Calculated properties

| crystal | system | functional | remark | result |
|---|---|---|---|---|
| dimerized Si(100)-(2×1) surface saturated with one H atom per dimer atom | reaction Si-H* + HfCp2Cl2 → Si-Cl* + HfH(C5H5)2Cl (HfCp2Cl2 = dichlorobis(cyclopentadienyl)hafnium), 1.18 nm² surface unit cell, gas-phase pressure of 10 Pa | transition-state theory on rev-vdW-DF2//r2SCAN+rVV10 | this method missed its lab check on sticking probabilities | activation energy for reaction out of the adsorbed state from the Arrhenius equation at 250 °C 1.24 eV; lg(k/s⁻¹) for the reaction starting from the adsorbed state, 250 °C 0.2; log10(k_rev/s⁻¹) at 250 °C 7.3; log10 of the reactive sticking probability at 250 °C -13.2 |
| amorphous HfO2 with 6.7 OH per 100 Å² of surface | reaction O-[C5H13O2Si]* + Hf(OtBu)4 → O-Hf(OtBu)3* + [C5H13O2Si]OtBu* (Hf(OtBu)4 = tetrakis(tert-butoxo)hafnium) at a full inhibitor layer of trimethoxy(propyl)silane (bound by Si(nPr)(OMe)3 + H* → SiC5H13O2* + CH4O; 2.5 per nm²), 1.19 nm² surface unit cell, gas-phase pressure of 10 Pa | transition-state theory on r2SCAN+rVV10 | not checked against measurements; a higher saddle may lie on the way; an unconfirmed saddle; crowded by its periodic images; one patch of a glass that a learned potential made; with estimated vibrations | activation energy for reaction out of the adsorbed state from the Arrhenius equation at 250 °C 2.99 eV; log10 of the pre-exponential factor for the reaction from the adsorbed state in s⁻¹ at 250 °C 8.8; lg(k/s⁻¹) for the reaction starting from the adsorbed state, 250 °C -20.0; log10(r_fwd / s⁻¹) per site at 250 °C, reverse reaction neglected -29.1 |
| a-Si3N4 with 4.3 NH2/nm² and 4.3 NH/nm² | reaction N-H* + MoO2Cl2 → N-MoO2Cl* + HCl at a full inhibitor layer of CF3COOH (bound by CF3COOH + NH2* → C2O2F3* + NH3; 3.4 per nm²), 1.16 nm² surface unit cell, gas-phase pressure of 10 Pa | transition-state theory on r2SCAN+rVV10 | not checked against measurements; its edge-sharing tetrahedra may be unusually reactive; one patch of a glass that a learned potential made; the slab has a lower form; with estimated vibrations | activation energy for reaction out of the adsorbed state from the Arrhenius equation at 400 °C 1.37 eV; log10 of the pre-exponential factor for the reaction from the adsorbed state in s⁻¹ at 400 °C 13.2; lg(k/s⁻¹) for the reaction starting from the adsorbed state, 400 °C 2.9; log10(k_rev/s⁻¹) at 400 °C 10.5; log10 of the reactive sticking probability at 400 °C -8.7 |
| amorphous Al2O3 with 7.2 OH per 100 Å² of surface | reaction O-H* + MoO2Br2 → O-MoO2Br* + HBr, 1.11 nm² surface unit cell, gas-phase pressure of 10 Pa | transition-state theory on optB88-vdW//r2SCAN+rVV10 | r2SCAN+rVV10 missed its lab check on sticking probabilities; includes a surface proton's move; one patch of a glass that a learned potential made; other bonds change too; the slab has a lower form | activation energy for reaction out of the adsorbed state from the Arrhenius equation at 250 °C 0.55 eV; lg(k/s⁻¹) for the reaction starting from the adsorbed state, 250 °C 8.0 |
| clean TiN(100) | reaction Ta(NMe2)5 → Ta(NMe2)4* + NMe2* (Ta(NMe2)5 = pentakis(dimethylamido)tantalum), 1.16 nm² surface unit cell, gas-phase pressure of 10 Pa | transition-state theory on r2SCAN+rVV10 | this method missed its lab check on sticking probabilities; crowded by its periodic images | activation energy for reaction out of the adsorbed state from the Arrhenius equation at 250 °C 1.26 eV; log10 of the pre-exponential factor for the reaction from the adsorbed state in s⁻¹ at 250 °C 14.9; lg(k/s⁻¹) for the reaction starting from the adsorbed state, 250 °C 2.8; log10(k_rev/s⁻¹) at 250 °C 2.9; log10(r_fwd / s⁻¹) per site at 250 °C, reverse reaction neglected 1.1 |
| clean Cu(111) surface | reaction RuCp2 → C10H9Ru* + H* (by C-H scission; RuCp2 = bis(cyclopentadienyl)ruthenium) at a full inhibitor layer of ethanol (bound by EtOH → C2H5O* + ½ H2; 4.7 per nm²), 1.48 nm² surface unit cell, gas-phase pressure of 10 Pa | transition-state theory on optB88-vdW//r2SCAN+rVV10 | not checked against measurements; an unconfirmed saddle; the inhibitors move aside, over an unknown barrier; with estimated vibrations | activation energy for reaction out of the adsorbed state from the Arrhenius equation at 250 °C 1.70 eV; lg(k/s⁻¹) for the reaction starting from the adsorbed state, 250 °C -3.7; log10(k_rev/s⁻¹) at 250 °C 8.6; log10 of the reactive sticking probability at 250 °C -14.2 |
| amorphous Ta2O5 with 4.7 OH per 100 Å² of surface | reaction Ru(tmm)(CO)3 → Ru(tmm)(CO)2* + CO (Ru(tmm)(CO)3 = tricarbonyl(trimethylenemethane)ruthenium), 1.27 nm² surface unit cell, gas-phase pressure of 10 Pa | transition-state theory on optB88-vdW//r2SCAN+rVV10 | r2SCAN+rVV10 missed its lab check on sticking probabilities; one patch of a glass that a learned potential made; the slab has a lower form | activation energy for reaction out of the adsorbed state from the Arrhenius equation at 250 °C 1.58 eV; lg(k/s⁻¹) for the reaction starting from the adsorbed state, 250 °C -2.5; log10(k_rev/s⁻¹) at 250 °C 7.9; log10 of the reactive sticking probability at 250 °C -10.8 |
| bare W(110) | reaction toluidine → C7H8N* + H* (by C-H scission; toluidine = p-toluidine), 1.13 nm² cell, gas at 10 Pa | transition-state theory on optB88-vdW//r2SCAN+rVV10 | r2SCAN+rVV10 missed its lab check on sticking probabilities | activation energy for reaction out of the adsorbed state from the Arrhenius equation at 250 °C 0.59 eV; lg(k/s⁻¹) for the reaction starting from the adsorbed state, 250 °C 7.0; log10(k_rev/s⁻¹) at 250 °C 1.6; log10 of the reactive sticking probability at 250 °C 0.0 |
| amorphous SiO2 with 4.1 OH per nm² | reaction O-H* + MoCp2H2 → O-MoH(C5H5)2* + H2 (MoCp2H2 = bis(cyclopentadienyl)dihydridomolybdenum), 1.45 nm² cell, gas at 10 Pa | transition-state theory on r2SCAN+rVV10 | this method missed its lab check on sticking probabilities; a higher saddle may lie on the way; one patch of a glass that a learned potential made; the adsorbed and transition states count from slightly different forms of the surface; the reference surface relaxed to a lower form; the slab has a lower form; the surface rearranged as it relaxed | activation energy for reaction out of the adsorbed state from the Arrhenius equation at 250 °C 1.39 eV; log10 of the pre-exponential factor for the reaction from the adsorbed state in s⁻¹ at 250 °C 13.0; lg(k/s⁻¹) for the reaction starting from the adsorbed state, 250 °C -0.4 |
| amorphous MoO3 with 4.1 OH per nm² (a model of molybdenum's native oxide) | reaction C3H9OSi* + H2O → C3H10OSi + OH* at a full inhibitor layer of (dimethylamino)trimethylsilane (bound by SiMe3(NMe2) + H* → SiC3H9* + C2H7N; 2.7 per nm²), 1.46 nm² cell, gas at 10 Pa | transition-state theory on HSE06-D3(BJ)//r2SCAN+rVV10 | r2SCAN+rVV10 missed its lab check on layers' densities and losses; a higher saddle may lie on the way; one patch of a glass that a learned potential made | activation energy for reaction out of the adsorbed state from the Arrhenius equation at 250 °C 0.22 eV; lg(k/s⁻¹) for the reaction starting from the adsorbed state, 250 °C 9.8; log10(k_rev/s⁻¹) at 250 °C 9.1; log10 of the reactive sticking probability at 250 °C -4.2 |
| clean Ir(111) surface | reaction BuSH → SBu* + H* (by S-H scission; BuSH = butanethiol), 1.02 nm² surface unit cell, gas-phase pressure of 10 Pa | transition-state theory on r2SCAN+rVV10 | this method missed its lab check on sticking probabilities | activation energy for reaction out of the adsorbed state from the Arrhenius equation at 250 °C 0.15 eV; log10 of the pre-exponential factor for the reaction from the adsorbed state in s⁻¹ at 250 °C 13.0; lg(k/s⁻¹) for the reaction starting from the adsorbed state, 250 °C 11.5; log10(k_rev/s⁻¹) at 250 °C 3.0; log10 of the reactive sticking probability at 250 °C 0.0 |
| clean Ru(0001) surface | reaction [C5H6O2]H* + Ta(NMe2)5 → [C5H6O2]Ta(NMe2)4* + HNMe2 (Ta(NMe2)5 = pentakis(dimethylamido)tantalum) at a full inhibitor layer of acetylacetone (enol) (bound by Hacac → C5H7O2* + ½ H2; 2.5 per nm²), 1.57 nm² surface unit cell, gas-phase pressure of 10 Pa | transition-state theory on optB88-vdW//r2SCAN+rVV10 | not checked against measurements; from a constrained structure, not a true saddle; with estimated vibrations | activation energy for reaction out of the adsorbed state from the Arrhenius equation at 250 °C 0.76 eV; lg(k/s⁻¹) for the reaction starting from the adsorbed state, 250 °C 1.7; log10(k_rev/s⁻¹) at 250 °C 1.8; log10 of the reactive sticking probability at 250 °C -6.5 |